A Ga atom (neighbours O at 1.85, 1.87 and 1.90 Å; nearest metal Ga at 3.23 Å; 2.91 Å from the defect) with the most spin in its sphere at an O vacancy holding one H (charge 0; as H on metal; the missing O was bonded to 2 In, 1 Ga and 1 Zn; nearest metals In at 1.9 Å, In at 2.5 Å, Zn at 2.6 Å, Ga at 2.9 Å and Zn at 3.4 Å) in amorphous InGaZnO4 of low density (4.75 g/cm³) was studied in r2SCAN meta-GGA (remark: not checked against measurements; a learned potential made the glass; it may ionize in a larger cell; this method's Ga and In couplings were 30 to 70% too small in two measured radicals; the isotropic part lacks core polarization; this form is never the stable one in HSE06), where its Fermi contact term of the ⁶⁹Ga nucleus equals 2530 MHz, its smallest-magnitude principal component of the ⁶⁹Ga HFC tensor equals 2477 MHz, its ⁶⁹Ga HFC tensor principal value of intermediate magnitude equals 2478 MHz and its largest-magnitude principal value of the ⁶⁹Ga hyperfine tensor equals 2636 MHz.